DFT results

NiBi2 on ZnO(000-1) was studied in r²SCAN with HSE06 band edges (remark: this method failed its lab check), where its electron barrier equals 0.96 eV and its hole barrier equals 1.54 eV.